crystal & symmetry & case & method & remark & result \\
\hline
CH$_{3}$CH$_{2}$CH$_{2}$CH/Rh(211) adsorption system & - & - & r2SCAN+rVV10//rev-vdW-DF2 & the same calculation in rev-vdW-DF2 missed its lab check; the slab's lower magnetic state isn't used & E$_{f}$ (vs. CH$_{4}$(g), H$_{2}$(g)) 2.17 eV \\
rhombohedral ZnInGaO$_{4}$ & R3m, rhombohedral & Ge$_{In}$, ordered cell, q = +1, no phonon-electron scattering, n$_{def}$ = 1e20 cm⁻³, isotropic average & HSE06 (partly with r2SCAN force constants) + T-matrix and Boltzmann transport & the same calculation in r2SCAN missed its lab check on dopants that give free carriers; the defect's scattering is probably a little low; the real, disordered material conducts heat much less well & lattice thermal conductivity κ$_{L}$ at 300 K for a boundary mean free path of 20 nm 5.46 W/m-K; lattice thermal conductivity κ$_{L}$ at 300 K for a boundary mean free path of 100 nm 9.73 W/m-K; lattice thermal conductivity κ$_{L}$ at 300 K for a boundary mean free path of 1000 nm 16.6 W/m-K \\
gaseous VO2Cl & - & name: chlorodioxovanadium & PBE0-D3(BJ)//ωB97X-D3(BJ) & not checked against measurements & electron affinity at the fixed neutral geometry 2.74 eV; AEA 3.09 eV \\
pyrrole adsorbed on bare C54-TiSi2(001) & - & molecular adsorbate, areal density 0.64 nm⁻² & optB88-vdW & not checked against measurements; the thin slab distorts; the surface is metastable, as it has a lower form & electronic adsorption energy ΔE$_{ads}$, exothermic negative -1.25 eV \\
α-quartz SiO$_{2}$(0001) with a geminal silanol density of 9.7 nm⁻² & - & Cl atom (bonded to Zr; one of 4 alike) of intact adsorbed ZrCl4, at a coverage of 0.70/nm² & PBEsol ΔSCF on r2SCAN+rVV10 geometries & its lab check passed, but had no case like this & binding energy E$_{b}$ of the chlorine 2p3/2 level with respect to the vacuum level of the surface without adsorbates (calibrated to one measured line) 204.18 eV \\
amorphous InGaZnO_x (In/Ga/Zn molar ratio 5/1/6) & - & O atom (bonded to 1 In and 3 Zn at 2.02 to 2.16 Å), defect-free, melt-quenched sample 4 & LAK on r2SCAN geometries & such values missed their lab check; a learned potential made the glass & oxygen-17 quadrupolar coupling C_Q 3.05 MHz \\
reaction Ru(tmm)(CO)3* → Ru(CO)3* + tmm* on Ru(0001) precovered with 10.1 O per nm² & - & 1.59 nm² cell, tmm: trimethylenemethane & RPBE//rev-vdW-DF2 & the barrier may be far too high, as the path may not begin at the reactant's lowest pose; DFT didn't follow the whole path; the reactant is unbound in this method, so this means little & forward barrier E$_{a}$,fwd, referenced to the adsorbed reactant 1.71 eV \\
reaction Al(dmap)(CH3)* → Al(CH3)* + dmap* on Cu(111) & - & dmap: 1-dimethylamino-2-propoxide & r2SCAN+rVV10//rev-vdW-DF2 & this method puts whole depositions too far uphill & Δ$_{r}$E for separately adsorbed species 0.84 eV \\
dissociative ionization of gaseous SrI by electron impact to form Sr⁺ + I + 2 e⁻ & - & - & CCSD(T)//ωB97X-D3(BJ) & not checked against measurements; the neutral has a lower form & 0 K thermochemical threshold energy 8.44 eV \\
fluorinated m-HfO$_{2}$($\bar{1}$11), F areal density 18.3 × 10¹⁴ cm⁻² & - & top Hf atom (originally bonded to already come out onto the surface, 6.3 Å from its site, and has 6 F) carrying 1 CO, on a reconstructed surface, cell area 1.31 nm² & r2SCAN+rVV10 & a state may be metastable; the surface has many rebuilt forms, and lower ones may exist; the surface is metastable, as it has a lower form & Bader charge on Hf 2.84 e; total Bader charge of the ligands 0.08 e; displacement of the Hf atom toward the vacuum -0.65 Å; shortest bond distance from the Hf atom to the surface 2.06 Å; number of bonds still linking the Hf atom to the surface 4 \\
Si–N bond cleavage by H2O, aided by H$_{2}$PO$_{4}$⁻(aq), in the Si(NHSiH$_{3}$)$_{2}$(OH)-NHSiH$_{3}$ cluster model of silicon nitride & - & explicit solvation by 3 further H2O, 1 mol dm⁻³ etchant, by an associative mechanism & ωB97M-V/SMD//B3LYP-D4 & this method missed its lab check; the change with temperature is unreliable; ωB97M-V's Si-N barriers are far below those from measured etch rates & effective activation Gibbs energy at 80 °C (maximum rise above the lowest preceding minimum, reactants included) 87.0 kJ mol⁻¹; lg(k/s⁻¹) per bond from Eyring theory at 80 °C and c(etchant) = 1 mol/L 0.0; effective activation Gibbs energy at 160 °C (maximum rise above the lowest preceding minimum, reactants included) 103.3 kJ mol⁻¹; lg(k/s⁻¹) per bond from Eyring theory at 160 °C and c(etchant) = 1 mol/L 0.5 \\
a-InGaZnO (In:Ga:Zn = 3:1:2) with one O atom replaced by F & - & Fermi level at E$_{c}$, reference states 1/2 F$_{2}$ and 1/2 O$_{2}$, first shell of the O site before defect formation: Ga 1.85 Å, Zn 2.02 Å, Zn 2.05 Å, In 2.11 Å & DD-PBE0 & a learned potential made the glass; not checked against measurements; one site in one model & E$_{f}$ (q = +1) -0.51 eV \\
amorphous Si2N2O & - & reaction Si-O + H2O → Si-OH + H-O of one molecule with one Si-O bond, at one 1.64 Å bond picked as typical, with the attacked Si bonded to 1 O and 3 N, and the leaving O to 2 Si at an angle of 128° to the bond & r2SCAN+rVV10 & a learned potential made the glass; other bonds change too; the attacked bond doesn't fully break & ZPVE contribution to the reaction energy ΔE$_{r}$ (w.r.t. the gas-phase reactant and guest-free glass) 0.13 eV \\
non-crystalline In-Zn oxide of metal composition In:Zn = 1:1 & - & O atom (bonded to 2 In and 2 Zn; 3.48 Å from the defect) at interstitial H (charge -1; as a hydroxyl; nearest metals In at 2.7 Å, In at 2.7 Å, In at 2.9 Å, In at 3.1 Å and Zn at 3.1 Å) & DFT-r2SCAN & such values missed their lab check; a learned potential made the glass; it may ionize in a larger cell; metals trap two of the electrons, and in HSE06 such forms are almost never as stable as charge +1; includes a lasting rearrangement of the glass & oxygen-17 quadrupolar coupling C_Q -3.39 MHz; EFG asymmetry parameter η 0.61 \\
Y2Ni2Sn & Immm & r2SCAN structure, axes a < b < c & DFT-PBEsol & - & product of bulk resistivity and electron mean free path for current along a, with constant mean free path 13.5 ×10⁻¹⁶ Ω m²; b-axis ρ₀λ figure of merit in the constant-mean-free-path approximation 19.1 ×10⁻¹⁶ Ω m²; resistivity–mean free path product for transport along c, constant-λ approximation 14.0 ×10⁻¹⁶ Ω m²; ρ×λ figure of merit (constant mean free path, from the isotropic average of the conductivity tensor) 15.2 ×10⁻¹⁶ Ω m² \\
the gas-phase reaction SiH2(NHtBu)2 → SiH2(NHtBu) + NHtBu & - & - & PBE0-D3(BJ) & - & r(Si-N), leaving ligand, reactant geometry 1.719 Å; total Wiberg-Mayer bond index to the leaving ligand 0.87; relaxed force constant of the bond that breaks 406 N/m; Bader charge of the leaving ligand in the reactant -0.78 e; electronic dissociation energy with fragments kept at their geometries in the reactant 419 kJ mol⁻¹ \\